With transition-state theory on rev-vdW-DF2//r²SCAN+rVV10, we obtain for the etch step Cl2(g) → Cl (on the site's neighbour Si) + Cl (on the site's own Si), with the surface's Si-Si parted (the first reaction of Cl2 near the Si-O back bond of (*O)(*Si)(*SiCl)SiCl; O inserted in one of its back bonds) on Cl-terminated Si(100)-(2×1) (one Cl per dimer atom) (1.18 nm² cell) (remark: r2SCAN+rVV10 missed its lab check on barriers; another bond may react more easily) a log10 of the rate of crossing the barrier in s⁻¹ (from the gas at 1 Torr, per free site, 25 °C) of -2.4, a log10 of the rate of crossing the barrier in s⁻¹ (from the gas at 1 Torr, per free site, 250 °C) of -0.3, a log10 of the rate of crossing the barrier in s⁻¹ (from the gas at 1 Torr, per free site, 600 °C) of 1.0, a log10 of the rate constant of crossing the barrier in s⁻¹ (from the adsorbed state, 25 °C) of 4.2 and a log10 of the rate constant of crossing the barrier in s⁻¹ (from the adsorbed state, 250 °C) of 7.5. With PBEsol, we obtain for the jump of one solute Ti atom into a neighboring Ag vacancy in Ag [Fm-3m] (2.9 Å jump with fractional vector 0, 0.5, 0.5) (remark: not checked against measurements; not relaxed in its magnetic state) an energy barrier of 0.66 eV. Calculations on the gas-phase dissociative ionization e⁻ + Ti(OMe)3(SMe) → Ti(OMe)3 + SMe⁺ + 2 e⁻ with PBE0-D3(BJ)//ωB97X-D3(BJ) (remark: not checked against measurements) yield a thermochemical threshold energy at 0 K of 11.93 eV. With ωB97X-D3(BJ), we obtain for gaseous InMe2(acac)⁻ (doublet, anion of: (acetylacetonato)dimethylindium) a In-C distance (center to ligand) of 2.173 Å, a In-O distance (center to ligand) of 2.091 Å, a C-In-C angle of 124 degrees, a smallest C-In-O angle of 108 degrees, a largest C-In-O angle of 109 degrees and a O-In-O angle of 94 degrees. With LAK on r²SCAN geometries, we obtain for an O atom (bonded to 3 In and 1 Ga at 1.87 to 2.52 Å) in a-InGaZnO (In:Ga:Zn = 3:1:2) (defect-free, quenched sample 1) (remark: such values missed their lab check; a learned potential made the glass; the sign means little, as η is near 1) a quadrupole coupling C_Q of ¹⁷O of -2.80 MHz. Calculations on the reaction Mo(CH2CHCH2)Cp(CO)2* → Mo(CH2CHCH2)Cp(CO)* + CO* on Mo(110) precovered with 11.4 H per nm² (1.75 nm² cell) with RPBE//rev-vdW-DF2 (remark: an adsorbed state may be short-lived; no saddle, as the path falls straight to the products) yield an energy of the proposed path's top above the adsorbed reactant of 0.07 eV. With rev-vdW-DF2//r²SCAN+rVV10, we obtain for Si2Cl6 adsorbed on hydroxylated monoclinic ZrO2(-111), with 4.5 bridging OH per nm² (coverage 0.75 per nm², intact) (remark: not checked against measurements; partly dissociated, with a bond stretched by over 18%; a bond of the surface opens) an adsorption energy (negative if bound) of -2.12 eV. With HSE06-D3(BJ)//r²SCAN+rVV10, we obtain for dimethylbis(methylcyclopentadienyl)hafnium adsorbed on a full inhibitor layer of (dimethylamino)trimethylsilane (bound by SiMe3(NMe2) + H* → SiC3H9* + C2H7N; 2.5 per nm²), less one molecule per cell, on amorphous HfO<sub>2</sub> with 6.7 OH per 100 Å² of surface (1.19 nm² cell) (remark: not checked against measurements; one patch of a glass that a learned potential made) a molecular adsorption energy (negative if bound) of -1.29 eV.